Computed values

## orthorhombic SrSnO3 (No. 62)
DFT (r2SCAN) results
average electron effective mass: 0.37 m0

## Y2Ni3Zn (P63/mmc)
DFT (r2SCAN) results
density of states at the Fermi energy: 0.55 per eV per atom

## LaY2As3 (P-3m1)
r2SCAN+rVV10 results
La 5d partial density of states at the Fermi level per eV per La atom: 0.078
La 4f partial density of states at the Fermi level per eV per La atom: 0.020
Y 4d partial density of states at the Fermi level per eV per Y atom: 0.063
As 4s partial density of states at the Fermi level per eV per As atom: 0.00
As 4p partial density of states at the Fermi level per eV per As atom: 0.065

## Fe2F5·2H2O (No. 15)
r2SCAN+U results
elastic modulus c46: 3.5 GPa

## Cs2SnI5Cl (No. 107)
r2SCAN+rVV10 results
in-plane electron effective mass m*ab: 0.25 m0
electron effective mass along c: 0.29 m0

## BaLa5S8 (No. 82)
DFT (r2SCAN) results
Ba 5d partial density of states at the Fermi level per eV per Ba atom: 0.39
La 5d partial density of states at the Fermi level per eV per La atom: 1.10
La 4f partial density of states at the Fermi level per eV per La atom: 0.41
S 3p partial density of states at the Fermi level per eV per S atom: 0.066

## CaSeO3 (Pnma)
DFT (r2SCAN) results
hole effective mass along the a axis: 1.1 m0
hole effective mass along the c axis: 1.9 m0
hole effective mass along b: 6.1 m0

## CaPb3Cl4F4 (No. 99)
DFT (r2SCAN) results
fluorine 2p occupation number per atom: 5.7
occupied F 2p band centre relative to the VBM: -3.25 eV